- Cu2ZnGeTe3Se (P1): SevenNet-l3i5 (machine-learned potential) heat of formation -0.24 eV per atom
- tetragonal CaMg2NSb (P4/mmm): PET-OMAD-S (machine-learned potential) heat of formation -0.84 eV per atom
- tetragonal ordered Hf0.5Ti0.5Au (P4mm): r2SCAN-L heat of formation -0.45 eV per atom
- cubic RhPt (Pm-3m): MS-PBEl heat of formation 0.22 eV per atom
- triclinic Sr4BrCl3I4 (P1): rVV10 heat of formation -2.32 eV per atom
- rhombohedral CdHg2Mg2Te5 (R3m): r2SCAN+SOC (remark: doubtful: it includes the strain energy of another functional's geometry) heat of formation -0.62 eV per atom
- cubic MgHfIrRh (F-43m): HSE heat of formation -1.03 eV per atom
- rhombohedral K2RbYI6 (R3): HSE (remark: doubtful: it includes the strain energy of another functional's geometry) heat of formation -1.70 eV per atom